* rhombohedral LaCuAl₄Ge₂ [R-3m]: PBEsol cell length a 4.152 angstrom, length of lattice vector c 31.31 angstrom, ρ 4.855 g/cm3, average nearest-neighbor distance 2.564 angstrom
* V5Nb3 [P4/mmm]: PET-OMAD-S (machine-learned potential) lowest ω_opt(Γ) (< 0 if imaginary) 14.90 cm⁻¹